DFT results

hexagonal ordered Ge<sub>0.5</sub>Si<sub>0.5</sub>O<sub>2</sub> (space group P6<sub>3</sub>), at 3 GPa; PBEsol; volume per atom 15.3 Å³/atom
monoclinic HfO<sub>4</sub>V (space group P2<sub>1</sub>); PBE; volume per atom 11.4 Å³/atom
cubic ordered ZrSe<sub>0.75</sub>S<sub>0.25</sub> (space group Pm-3m); PBE; volume per atom 20.0 Å³/atom
monoclinic NiSi<sub>4</sub>Ti<sub>2</sub>W (space group Pm), -2% biaxial strain in the (100) plane; MACE-MPA-0 (machine-learned potential); volume per atom 13.5 Å³/atom